Calculations on CaSn₄Se₅ (Immm) with r²SCAN+rVV10 yield a Bader partial charge averaged over Ca sites of 1.49 e, a Bader partial charge averaged over Sn sites of 0.93 e and a Bader partial charge averaged over Se sites of -1.04 e. With r²SCAN+U, we obtain for NiSeO₂ (P1) a Bader partial charge averaged over Ni sites of 1.17 e, a Bader partial charge averaged over Se sites of 1.05 e and a Bader partial charge averaged over O sites of -1.11 e. With r²SCAN, we obtain for Mg6AuIn2 (P-62m) a Bader partial charge averaged over Mg sites of 1.45 e, a Bader partial charge averaged over Au sites of -3.62 e and a Bader partial charge averaged over In sites of -2.53 e. With r²SCAN, we obtain for Hf4CoN2 (Cmcm) a Bader partial charge averaged over Hf sites of 1.52 e, a Bader partial charge averaged over Co sites of -2.13 e and a Bader partial charge averaged over N sites of -1.98 e. With r²SCAN, we obtain for Dy₂OsB₆ (Pbam) a Bader partial charge averaged over Dy sites of 1.64 e, a Bader partial charge averaged over Os sites of -0.12 e and a Bader partial charge averaged over B sites of -0.53 e. With r²SCAN+rVV10, we obtain for Ca₉Sb₃N₂ (P3̄m1) a Bader partial charge averaged over Ca sites of 1.31 e, a Bader partial charge averaged over Sb sites of -2.25 e and a Bader partial charge averaged over N sites of -2.03 e. Calculations on C10H9ClCuN2O5 (C2/m) with r²SCAN+rVV10 yield a Bader partial charge averaged over N sites of -1.32 e, a Bader partial charge averaged over H sites of 0.16 e, a Bader partial charge averaged over Cu sites of 1.19 e, a Bader partial charge averaged over C sites of 0.21 e, a Bader partial charge averaged over O sites of -1.07 e and a Bader partial charge averaged over Cl sites of 3.29 e. Calculations on MgMnAu₄Al₂ (R3̄m) with r²SCAN yield a Bader partial charge averaged over Mg sites of 1.64 e, a Bader partial charge averaged over Mn sites of 0.97 e, a Bader partial charge averaged over Au sites of -1.49 e and a Bader partial charge averaged over Al sites of 1.68 e. Calculations on WRu₅ (Amm2) with r²SCAN yield a Bader partial charge averaged over W sites of 0.75 e and a Bader partial charge averaged over Ru sites of -0.15 e. With r²SCAN, we obtain for YAuAl₄Si₂ (R3̄m) a Bader partial charge averaged over Y sites of 1.66 e, a Bader partial charge averaged over Au sites of -4.01 e, a Bader partial charge averaged over Al sites of 1.88 e and a Bader partial charge averaged over Si sites of -2.59 e. With r²SCAN, we obtain for Sr₅Nb₄O₁₅ (P3̄m1) a Bader partial charge averaged over Sr sites of 1.65 e, a Bader partial charge averaged over Nb sites of 2.82 e and a Bader partial charge averaged over O sites of -1.30 e. Calculations on TlGaGeF₆ (C2) with r²SCAN yield a Bader partial charge averaged over Tl sites of 0.92 e, a Bader partial charge averaged over Ga sites of 2.18 e, a Bader partial charge averaged over Ge sites of 1.54 e and a Bader partial charge averaged over F sites of -0.77 e. Calculations on La₁₁Cu₄Si₆ (C2/m) with r²SCAN yield a Bader partial charge averaged over La sites of 1.22 e, a Bader partial charge averaged over Cu sites of -0.77 e and a Bader partial charge averaged over Si sites of -1.73 e. With r²SCAN, we obtain for BaRhIr2Ga4 (R-3m) a Bader partial charge averaged over Ba sites of 1.20 e, a Bader partial charge averaged over Rh sites of -0.49 e, a Bader partial charge averaged over Ir sites of -1.25 e and a Bader partial charge averaged over Ga sites of 0.44 e. Calculations on Ca₃Mg₂Ni₇ (R3̄m) with r²SCAN yield a Bader partial charge averaged over Ca sites of 1.27 e, a Bader partial charge averaged over Mg sites of 1.45 e and a Bader partial charge averaged over Ni sites of -0.96 e. Calculations on Fr₂PuI₆ (Fm3̄m) with r²SCAN+U yield a Bader partial charge averaged over Fr sites of 0.86 e, a Bader partial charge averaged over Pu sites of 1.86 e and a Bader partial charge averaged over I sites of -0.60 e.